Q: What does r2SCAN give for Nb4CoIr3 (space group Pm)?
A: The density of states within about 0.4 eV of the Fermi level is 0.645 states/eV per atom.

Task: estimate the mBEEF result for LaRh2GaGe (space group I4mm).
Answer: density of states within about 0.4 eV of the Fermi level 0.462 states/eV per atom

Q: What does AM05 give for TiNiP (space group Pnma)?
A: The density of states within about 0.4 eV of the Fermi level is 0.673 states/eV per atom.

Q: What does r2SCAN+SOC give for a Cu-on-Pd substitution (next to 4 Ca and 8 Pd) in CaTaPd6 (space group P4/mmm) (1/24 substitution) (remark: doubtful)?
A: The density of states within about 0.4 eV of the Fermi level is 0.195 states/eV per atom.

Task: estimate the MS-B86bl result for Zr4TaNbSi4 (space group P4/m).
Answer: density of states within about 0.4 eV of the Fermi level 0.465 states/eV per atom

Task: estimate the HSE06 result for a Zn-on-Ge substitution in CaPtGeSi2 (space group I4mm) (1/9 substitution).
Answer: density of states within about 0.4 eV of the Fermi level 0.242 states/eV per atom

Task: estimate the r2SCAN+SOC result for a Sn-on-Ge substitution in Sc4GeN3 (space group P6_3/mmc) (1/6 substitution).
Answer: density of states within about 0.4 eV of the Fermi level 0.188 states/eV per atom

Q: What does PBEsol give for Se substituting for P (8-fold site) in Zr3Pd4P4 (space group Immm) (1 in 12)?
A: The density of states within about 0.4 eV of the Fermi level is 0.399 states/eV per atom.

Q: What does HSE06 give for a Hf-on-W substitution (site 2 of 7) in Ta4NbW11 (space group P-4m2) (9.09% Hf substitution)?
A: The density of states within about 0.4 eV of the Fermi level is 0.531 states/eV per atom.

Task: estimate the LDA result for a neutral Sn-site vacancy (site 2 of 2) in SnSi3C2Ge2 (space group P3m1) (48 atoms per supercell).
Answer: density of states within about 0.4 eV of the Fermi level 0.178 states/eV per atom

Q: What does LAK give for MnScBiFeO6 (space group R3)?
A: The density of states within about 0.4 eV of the Fermi level is 0.253 states/eV per atom, the spin polarisation near the Fermi level is -9.28 % and the largest spin moment on one atom is 3.685 μB.

Task: estimate the PBEsol result for a neutral Ar interstitial in Nb4InGaC2 (space group P-6m2) (32 atoms per supercell).
Answer: density of states within about 0.4 eV of the Fermi level 0.405 states/eV per atom